Computed values

Formula  Space group  Theory  Volume per atom [Å^3/atom]
Na3LiU2Se6  C2/m  r²SCAN+rVV10  25
orthorhombic CuPtSc  No. 63  r2SCAN  16
cubic NbURb2O6  No. 225  r²SCAN+U  15
trigonal InHoSrCl6  No. 163  r²SCAN+rVV10  32
Sr4Pd2Au  Cm  r2SCAN  32
tetragonal SnGa3Pt12  No. 123  r2SCAN  15
orthorhombic Co2TaHfH6  No. 38  r2SCAN  7
W2Cu3Ga8  I-43d  r2SCAN  16
rhombohedral Os3UCe2  No. 166  r2SCAN  20
orthorhombic Ir5RhCr6  No. 71  r2SCAN  14
orthorhombic CdPt2Ca2  No. 71  r2SCAN  22
orthorhombic Co5Mn6Ge  No. 65  r2SCAN  12